First-principles data

| crystal | space group | method | calculated band-gap energy [eV] |
|---|---|---|---|
| monoclinic Zn$_2$MoO$_4$F$_2$ | C2 | DFT-HSE06 | 4.3 |
| hexagonal BaHI | P-6m2 | DFT-HSE06 | 4.0 |